Calculated properties

When interstitial O at the coincidence interface of Pnma NiSi(010) with two sheets of graphene (one solute atom per 1.13 nm², matched at 4:21 surface cells, rotated by 12.6°, graphene strained by 2.4% and 1%) is calculated with r2SCAN+rVV10 (remark: not checked against measurements; an idealized interface, with no sites tried inside the graphene), the segregation energy from its most stable form, which pushes one Ni off its site into an interstice, in bulk NiSi (negative if bound) (most stable site) is -3.52 eV.
We ran BEEF-vdW on rev-vdW-DF2 geometries on an ordered monolayer of the carboxylic acid C7H6O2 (R-COOH → RCOO* + H*, R = phenyl, H* on a surface anion) on bare hexagonal La2O3(0001) (remark: this kind of calculation missed its lab check; at one density or more, includes a rearrangement of the surface) and found that its surface coverage that minimizes the energy per molecule (out of 2.99, 3.74 and 4.99) is 2.99 molecules/nm².
We ran DD-PBE0 on HSE06 geometries on Te(Si)-C(Si) in diamond cubic Si (charge +1, spin 1/2, about C3v symmetry, nucleus: Te with 3 Si at 2.58 Å, part of the defect, 2.97 Å from the atom with the most spin) (remark: sensitive to the k-mesh; rough, as it's sensitive to the k-mesh; the isotropic part lacks core polarization) and found that its ¹²⁵Te isotropic hyperfine parameter a is -1392 MHz and its anisotropic ¹²⁵Te hyperfine constant b (A∥ = a + 2b) is -39.2 MHz.
We ran PBEsol on the band of the O-H stretch of weakly hydrogen-bonded OH bonded to Si (2 modes per cell) at the reacting site before the step Zn-O-H* + HfCl4 → Zn-O-HfCl3* + HCl (earlier: ZnMe2 binds at O-H and loses Me as CH4, then H2O replaces the grafted group's Me with OH, releasing CH4) on hydroxylated (101) face of α-cristobalite SiO2 with 4.9 OH nm⁻² present as single silanols (simulation cell of 1.6 nm²) (remark: not checked against measurements) and found that its out-of-plane IR intensity per cell is 30 km/mol.
We ran rev-vdW-DF2 on the TS geometry for migration of atomic oxygen into Ru(10-10) (θ_O = 10.1 nm⁻² (7 atoms/cell), least-bound adatom between its lowest on-surface minimum and its lowest subsurface minimum at depth ≤ 2.15 Å, rest of the adlayer still adsorbed) (remark: the saddle leads to a state with another adatom moved) and found that its O height above the topmost atoms of the clean surface is 0.13 Å, its minimum O–Ru interatomic distance is 1.89 Å, its d(O–nearest O) is 2.33 Å, its distance between O and its nearest O neighbour in the adsorbed layer is 2.33 Å and its Bader charge of the oxygen atom is -0.88 e.
We ran r2SCAN + harmonic transition-state theory on Cl interstitial migration in Ta2C [P-3m1] (Cl on the C site with that atom kicked out in the ground state, along the fastest diffusion direction, in the (001) plane) (remark: not checked against measurements; the lowest interstitial has a host atom off its site, which may take a high barrier to reach; in the undisturbed crystal it would dissolve less, bind to vacancies more strongly and perhaps move faster; one saddle of the network is mostly a move of host atoms, with an assumed prefactor; one hop wasn't confirmed by a DFT saddle, so a barrier may be higher; most of the impurity would be trapped at vacancies, so a measured diffusivity would be lower; reaching this path from the most stable site may cost more) and found that its log₁₀ D (D in m²/s) at 100 °C is -39.0, its log₁₀ D (D in m²/s) at 400 °C is -25.0, its log₁₀ D (D in m²/s) at 800 °C is -18.5, its activation energy for diffusion from the Arrhenius slope at 400 °C is 2.33 eV and its common logarithm of the diffusion frequency factor D₀ in m²/s at 400 °C is -7.6.
When an O atom (bonded to 2 In and 1 Ga at 1.86 to 2.17 Å) in amorphous oxide with a metal composition of In:Ga:Zn = 2:3:1 (defect-free, melt-quenched sample 7) is calculated with LAK on r2SCAN geometries (remark: such values missed their lab check; a learned potential made the glass), the ¹⁷O QCC (C_Q) is 4.28 MHz.
When atomic I coadsorbed with a pre-existing Cl adlayer (8.9 atoms nm⁻²) on Si-terminated Mo3Si(110) (A = 1.35 nm²) is calculated with RPBE//rev-vdW-DF2 (remark: the same calculation in rev-vdW-DF2 missed its lab check on clean surfaces; the layer rearranges into a higher form than its reference, and a lower one may exist), the adsorption energy E_ads (negative = bound) is -0.03 eV and the weakening of adsorption relative to the clean surface (positive if weaker) is 1.99 eV.
When the Cr(B) defect in BN [F-43m] (charge -2, spin 5/2, about Td symmetry, nucleus: N with 4 B at 1.53 to 1.58 Å, 4.0 Å from the atom with the most spin, mean of 12 alike) is calculated with HSE06, the p-orbital spin population in the atom's PAW sphere is 0.005 electrons.
We ran rev-vdW-DF2 on CH3NCH/NiAl(100) (Al-terminated) and found that its net Bader charge of the adsorbate is -2.18 e, its work function change upon adsorption at one adsorbate per 1.0 nm² is -0.32 eV and its largest harmonic frequency of the adsorbed species is 2982 1/cm.
We ran PBEsol on Si in bcc Ta at the Σ = 3 symmetric tilt boundary, GB plane (111), rotation axis [1-10] (one solute per 0.76 nm² of boundary area) (remark: the same calculation in r2SCAN missed its lab check) and found that its minimum segregation energy over all sites, relative to a substitutional site in bulk Ta (negative if bound) is -1.63 eV.
When the reaction Mg-O + NH3 → Mg-NH2 + H-O of one molecule with one Mg-O bond in a-MgSiO3 (at a representative 2.19 Å Mg–O bond, with the attacked Mg coordinated by 6 O, and the leaving O by 1 Si and 3 Mg at 90°, 90° and 99° to that bond) is calculated with transition-state theory on r2SCAN+rVV10 (remark: not checked against measurements; a learned potential made the glass; other bonds change too; the search is unsure in glasses with a metal; leaves out any barrier to the bond's final parting; a higher saddle may lie on the way; no tunnelling or back reaction), the decadic logarithm of the rate in s⁻¹, normalised per bond, with the dissolved molecules in equilibrium with 1 bar of gas at 400 °C is -9.3 and the decadic logarithm of the rate in s⁻¹, normalised per bond, with the dissolved molecules in equilibrium with 1 bar of gas at 900 °C is -3.1.